Computed values

The (010) surface of Ba3Mg2As4 (space group C2/m) (9.1 Å film) was studied in hybrid DFT (HSE06), where its calculated energy band gap equals 0.5 eV. Within hybrid DFT (HSE06), the (100) surface of Pd8Au2Te (space group C2/m) (20.6 Å film) is found to have a calculated energy band gap of 0.0 eV.